{"formula": "Ba3Sr2CdO6", "sg": "#47", "xc": "PBE+D3", "remark": "doubtful: it includes the strain energy of another functional's geometry", "enthalpy of mixing ΔH_mix from the Pmmm end members Sr5CdO6 and Ba5CdO6 [meV atom⁻¹]": 64.34}